CaF2-type platinum dialuminide, point defect Sb_Al, 1/16 substitution
functional: hybrid DFT (HSE06)
DOS within ~0.4 eV of EF: 0.336 states/eV per atom

Ag1 Pd4 (R3̄m), neutral point defect V_Pd (next to 12 Pd), simulation box of 35 atoms
functional: DFT (r2SCAN)
DOS within ~0.4 eV of EF: 1.290 states/eV per atom

(100) F3 Li2 Rb1 surface (I4/mmm), d_slab = 5.8 Å
functional: optPBE-vdW
remark: doubtful: it includes the strain energy of another functional's geometry
γ_surf: 0.52 J/m^2

I1 O6 Rb1 Sr2 (R3̄)
functional: DFT (r2SCAN)
theoretical widest DOS gap near the Fermi level EF: 3.416 eV
theoretical energy of the lowest unoccupied state relative to the highest occupied state: 3.416 eV

Al2 Ga4 P3 Sb3 (P3m1), point defect Ge_Ga (site 2 of 4), 1/12 substitution
functional: MACE-MPA-0 (machine-learned potential)
substitution energy E_sub: 0.73 eV

niobium monosulfide (P3̄m1), point defect O_S, 1/18 substitution
functional: DFT (r2SCAN)
DOS within ~0.4 eV of EF: 0.592 states/eV per atom

VRhAs, (100) film, about 12 Å thick
functional: DFT (PBEsol)
remark: doubtful
net magnetization: 0.04 Bohr magnetons per atom

(001) nickel metasilicate surface (C2/c), d_slab = 7.3 Å
functional: r²SCAN+rVV10
remark: doubtful: the cells may differ in a second way, such as a distortion that only some of them made, so their differences needn't come from the stated change
electron affinity (EA): 5.03 eV

MnRhCl6 (C2), sheet, 2 layers
functional: rev-vdW-DF2
electron affinity (EA): 6.25 eV

Ge1 Sc1 Te4 (Cmc2₁), two-dimensional (2D) nanosheet, layer number N = 1
functional: PET-OMAD-S (machine-learned potential)
remark: doubtful: it includes the strain energy of another functional's geometry
formation energy from the elements: -0.46 eV/atom

Ga2 Ge1 Mg1 O6 (C2/c)
functional: DFT (PBEsol)
formation energy from the elements: -1.96 eV/atom

Al4 As3 P1 (P3m1), point defect Si_As (site 2 of 3), 1/12 substitution
functional: hybrid DFT (HSE06)
theoretical widest DOS gap near the Fermi level EF: 1.815 eV
theoretical energy of the lowest unoccupied state relative to the highest occupied state: 0.000 eV

Mg1 Se1 Te3 Zn3 (Cm), neutral point defect V_Zn (next to 4 Te), simulation box of 32 atoms
functional: DFT (r2SCAN)
average outward movement of the atoms coordinating the defect site: -0.113 angstrom
largest displacement magnitude among host-lattice atoms: 0.321 angstrom

stannite Cu2CdSnSe4 (I-42m), Si substituting for Sn, 20% Si
functional: hybrid DFT (HSE06)
theoretical energy of the lowest unoccupied state relative to the highest occupied state: 0.771 eV

Ga2Al5P5As2 (Cm)
functional: PET-OMat-S (machine-learned potential)
bulk modulus B0: 76 GPa

Ga5 P4 Sb1 (Cm), neutral point defect Sb_Ga (site 4 of 5), 30-atom cell, chemical potentials of the pure elements
functional: DFT (PBEsol)
E_form: 2.53 eV